DFT results

r²SCAN run on SrZn(CN2)2 in Cmcm finished: magnetic moment = 0.00 μB per atom